Computed values

Ir substituting for Co (13-fold site) in Ti3Co2 [P4/mmm] (1 in 16) was studied in DFT (PBEsol), where its unit-cell parameter a equals 2.953 angstrom, its unit cell dimension c equals 15.51 angstrom, its mean dopant–neighbour distance over the 13 closest atoms equals 2.739 angstrom and its lattice volume change on a per-atom basis equals 0.883 %. Within r2SCAN meta-GGA, a Cr$_{V}$ center in Zr$_2$VAuN [P4/mmm] (doped with 25% chromium) (remark: doubtful) is found to have a unit-cell parameter a of 4.474 angstrom, a unit cell dimension c of 3.990 angstrom and a lattice volume change on a per-atom basis of 0.943 %. Ba$_2$Mg$_4$InGa$_3$ [P-4m2] was studied in r2SCAN meta-GGA, where its unit-cell parameter a equals 4.793 angstrom and its unit cell dimension c equals 11.73 angstrom. W substituting for Ag in delafossite AgInO2 [R-3m] (1 in 7) was studied in r2SCAN meta-GGA, where its unit-cell parameter a equals 3.301 angstrom, its unit cell dimension c equals 19.10 angstrom, its mean dopant–neighbour distance over the 2 closest atoms equals 1.872 angstrom and its lattice volume change on a per-atom basis equals 1.845 %. Within r2SCAN+rVV10, ZrPt$_3$Se$_5$Te$_3$ [P3m1] is found to have a unit-cell parameter a of 3.858 angstrom and a unit cell dimension c of 22.29 angstrom. A Sb$_{Ta}$ center in Ba$_2$LaTaO$_6$ [R-3] (on 1 of 4 sublattice sites) was studied in HSE06 hybrid DFT, where its unit-cell parameter a equals 6.135 angstrom, its unit cell dimension c equals 14.80 angstrom, its mean dopant–neighbour distance over the 6 closest atoms equals 1.995 angstrom and its lattice volume change on a per-atom basis equals -0.114 %. Within r2SCAN meta-GGA, a Pb$_{Al}$ center in ScInAl$_2$N$_4$ [C2/m] (on 1 of 8 sublattice sites) is found to have a unit-cell parameter a of 10.35 angstrom, a unit-cell edge length b of 3.116 angstrom, a unit cell dimension c of 5.362 angstrom, a mean dopant–neighbour distance over the 6 closest atoms of 2.327 angstrom and a lattice volume change on a per-atom basis of 5.299 %. Within r2SCAN meta-GGA, HfTa$_3$C$_2$ [P-3m1] is found to have a unit-cell parameter a of 6.293 angstrom and a unit cell dimension c of 5.027 angstrom.